Computed values

CH3CH(CH3)OH(a) → CH3CH(CH2)OH(a) + H(a) on Ru(0001) precovered with 1.3 1,5-COD/nm², 1.59 nm² cell, cod: 1,5-cyclooctadiene by r2SCAN+rVV10//rev-vdW-DF2 (remark: the same calculation in rev-vdW-DF2 missed its lab check on clean surfaces' barriers) => Ea from the adsorbed reactant 0.72 eV
reaction AlH3(N(CH3)3)* → AlH2(N(CH3)3)* + H* on Al/Ni-terminated NiAl(110) precovered with 1.2 iPr-dad per nm², 1.64 nm² cell, iPr-dad: 1,4-diisopropyl-1,4-diazabutadiene by optB88-vdW//rev-vdW-DF2 (remark: the same calculation in rev-vdW-DF2 missed its lab check on clean surfaces' barriers) => Ea from the adsorbed reactant 0.09 eV, ETS relative to the gas-phase reactant -1.63 eV
elementary reaction cyclo[CH2CH2CH2CH2CH]_ads → cyclo[CH2CH2CH2CHCH]_ads + H_ads over Si/Ti-terminated C54-type TiSi2(131) (axis setting a < b < c) by rev-vdW-DF2 (remark: this method missed its lab check) => Ea from the adsorbed reactant 0.69 eV
the reaction (Cp)* → CHCHCHCHCH* on Al/Ru-terminated RuAl(110) by r2SCAN+rVV10//rev-vdW-DF2 (remark: the same calculation in rev-vdW-DF2 missed its lab check; the slab's lower magnetic state isn't used) => Ea from the adsorbed reactant 0.87 eV
the reaction Pt(CH3)* → Pt(CH2)* + H* on Pt(111) by optB88-vdW//rev-vdW-DF2 (remark: the same calculation in rev-vdW-DF2 missed its lab check; the barrier may be too low, as DFT didn't follow the whole path) => Ea from the adsorbed reactant 0.85 eV
cyclo[CH2CH2CH2CH2CH](ads) → cyclo[CH2CH2CH2CHCH](ads) + H(ads) over Si-terminated Mo5Si3 (110) by rev-vdW-DF2 (remark: this method missed its lab check) => Ea from the adsorbed reactant 0.95 eV
the reaction N2O* → NO* + N* on Mo(110) precovered with 1.7 C6H6 per nm², 1.75 nm² cell by RPBE//rev-vdW-DF2 (remark: an adsorbed state may be short-lived; it may split as it lands; the barrier may be too high, as the path starts above the reactants' lowest state; the layer rearranges into a higher form than its reference, and a lower one may exist; a lower path, on which other bonds change too, may exist) => Ea from the adsorbed reactant 0.58 eV
PF3* → PF2* + F* on the Ni/Si-terminated NiSi(010) surface (lattice parameters b < a < c) by rev-vdW-DF2 (remark: this method missed its lab check) => Ea from the adsorbed reactant 0.46 eV, ETS relative to the gas-phase reactant -0.58 eV
reaction CoCp(CO)2* → Co(CO)2* + (Cp)* on Si-terminated CoSi2(111) precovered with 2.7 N(CH3)2 per nm², 1.49 nm² cell by r2SCAN+rVV10//rev-vdW-DF2 (remark: the same calculation in rev-vdW-DF2 missed its lab check on clean surfaces' barriers; a lower path may have been missed; the saddle is mainly another motion than the bond's breaking; DFT didn't follow the whole path) => Ea from the adsorbed reactant 1.04 eV, ETS relative to the gas-phase reactant -0.43 eV
reaction Rh(MeCp)(chd)* → Rh(cyclo[C(CH2)CHCHCHCH])(chd)* + H* on Rh(211), chd: 1,3-cyclohexadiene by optB88-vdW//rev-vdW-DF2 (remark: the same calculation in rev-vdW-DF2 missed its lab check; an adsorbate's ring lies on the surface, and has nearly left its metal) => Ea from the adsorbed reactant 0.55 eV
the reaction CH2C* → CHC* + H* on Ir(111) precovered with 3.9 N per nm², 1.03 nm² cell by optB88-vdW//rev-vdW-DF2 (remark: the same calculation in rev-vdW-DF2 missed its lab check on clean surfaces' barriers) => Ea from the adsorbed reactant 1.73 eV, reverse activation barrier from the separately adsorbed products 0.80 eV, ΔEa,app (covered − clean), with gas-phase reference states 0.63 eV
the reaction Cu(hfac)(vtms)* → Cu(CF3C(O)CC(CF3)O)(vtms)* + H* on Al/Cu-terminated θ-CuAl2(101), hfac: hexafluoroacetylacetonate, vtms: vinyltrimethylsilane, SiC5H12 by r2SCAN+rVV10//rev-vdW-DF2 (remark: the same calculation in rev-vdW-DF2 missed its lab check; a much lower path may exist) => Ea from the adsorbed reactant 1.97 eV, ETS relative to the gas-phase reactant -0.50 eV
nitrogen loss from adsorbed HfNI2 (HfNI2* → HfI2* + N*) on the Hf/N-terminated HfN(100) slab by rev-vdW-DF2 (remark: this method missed its lab check) => Ea from the adsorbed reactant 3.16 eV
the reaction Ta(CH3OH)(CH3O)2N* → Ta(CH3O)2N* + CH3OH* on N-terminated ε-TaN(10-11) by rev-vdW-DF2 (remark: this method missed its lab check; the barrier may be too low, as DFT didn't follow the whole path) => Ea from the adsorbed reactant 0.29 eV
dissociation of adsorbed Ni(CH2CHCH2)2 into adsorbed Ni(CH2CHCH2)(CH2CCH2) and adsorbed H on Ni-terminated δ-Ni2Si(100), axes ordered b < a < c, at a CH2CHCH2 precoverage of 2.9 nm⁻², 1.05 nm² cell by optB88-vdW//rev-vdW-DF2 (remark: the same calculation in rev-vdW-DF2 missed its lab check on clean surfaces' barriers; the layer rearranges into a higher form than its reference, and a lower one may exist) => Ea from the adsorbed reactant 1.39 eV, ETS relative to the gas-phase reactant 0.47 eV
reaction SiIOCH3* → SiOCH3* + I* on Si-terminated ZrSi2(021) (axes c < a < b) by RPBE//rev-vdW-DF2 => Ea from the adsorbed reactant 0.32 eV
surface reaction CH3CHCHC_ads → CH2CHCHC_ads + H_ads on tetragonal MoSi2(110) terminated by both Mo and Si atoms by optB88-vdW//rev-vdW-DF2 (remark: the same calculation in rev-vdW-DF2 missed its lab check) => Ea from the adsorbed reactant 1.16 eV
the reaction Ir(CO)* → Ir* + CO* on Al/Ir-terminated IrAl(110) precovered with 6.8 Al(CH3) per nm², 1.02 nm² cell by optB88-vdW//rev-vdW-DF2 (remark: the same calculation in rev-vdW-DF2 missed its lab check on clean surfaces' barriers; the barrier may be too high, as the path starts above the reactants' lowest state) => Ea from the adsorbed reactant 2.97 eV, ΔEa,app (covered − clean), with gas-phase reference states -0.03 eV
the reaction SiI* → I* + Si* on Si/Ti-terminated Ti5Si3(0001) by rev-vdW-DF2 (remark: this method missed its lab check; the program warned about an electronic state; the saddle is mainly another motion than the bond's breaking) => Ea from the adsorbed reactant 0.54 eV
reaction AlCpI* → Al(Cp)* + I* on Al-terminated Ni2Al3(10-11) by optB88-vdW//rev-vdW-DF2 (remark: the same calculation in rev-vdW-DF2 missed its lab check) => Ea from the adsorbed reactant 0.11 eV
reaction Co(acac)2* → Co(CH3C(O)CHC(CH2)O)(acac)* + H* on Co/Si-terminated CoSi(100) precovered with 5.1 CH3 per nm², 1.56 nm² cell, acac: acetylacetonate by RPBE//rev-vdW-DF2 (remark: the reactant is unbound in this method, so this means little) => Ea from the adsorbed reactant 3.04 eV
reaction Ti(CH3)Cl3* → TiCl3* + CH3* on Al-terminated γ-TiAl(110) precovered with 3.7 CH3CH(CH2)CH3 per nm², 1.37 nm² cell by optB88-vdW//rev-vdW-DF2 (remark: the same calculation in rev-vdW-DF2 missed its lab check on clean surfaces' barriers; the layer rearranges into a higher form than its reference, and a lower one may exist; the saddle has no imaginary mode on a rigid slab; may include a further rebuilding of the surface) => Ea from the adsorbed reactant 0.64 eV
TiCl* dissociation to Ti* + Cl* on Al-terminated Al3Ti(110) at a preadsorbed C density of 10.7 nm⁻², 1.4 nm² cell by r2SCAN+rVV10//rev-vdW-DF2 (remark: the same calculation in rev-vdW-DF2 missed its lab check on clean surfaces' barriers; the surface itself rearranges; an adsorbed state may be short-lived; the layer has a lower arrangement that the search missed; may include a further rebuilding of the surface) => Ea from the adsorbed reactant 0.28 eV
reaction CH3NH* → CH3* + NH* on Al/Cu-terminated η2-CuAl(001) (axes b < c < a) by rev-vdW-DF2 (remark: this method missed its lab check) => Ea from the adsorbed reactant 2.23 eV